First-principles data

Compound & System & Functional & Remark & Result \\
\hline
SiO$_{2}$(101) (α-cristobalite, single SiOH: 4.9 nm⁻²) & Zr atom (in C6H17N3Zr; bonded to 3 N and C, and to 2 O of the surface) of the adsorbed product of the step O-Zr(NMe2)3* + O → O-Zr(NMe2)2(NMeCH2)* + OH (earlier: Zr(NMe2)4 binds at O-H and loses NMe2 as HNMe2), coverage = 0.61/nm2 & r²SCAN+rVV10 & the product may have lower forms & shortest Zr–N bond length 2.04 Å; largest bond length d(Zr–N) 2.23 Å; bond distance R(Zr–C) 2.55 Å; shortest Zr–O_surf bond distance 2.01 Å; longest Zr–O(surf) bond length 2.55 Å; vertical distance above the highest heavy atom of the adsorbate-free surface 1.3 Å \\
pristine p(2×2)-reconstructed Ge(100) with buckled dimers & Zr atom (in C6H18N3Zr; bonded to 3 N, and to 2 Ge of the surface) of the adsorbed product of the step Zr(NMe2)4 → Zr(NMe2)3* + NMe2*, coverage = 0.78/nm2 & r²SCAN+rVV10 & the product may have lower forms & shortest Zr–N bond length 2.01 Å; largest bond length d(Zr–N) 2.25 Å; shortest Zr–Ge_surf bond distance 2.72 Å; longest Zr–Ge(surf) bond length 3.22 Å; vertical distance above the highest heavy atom of the adsorbate-free surface 1.5 Å \\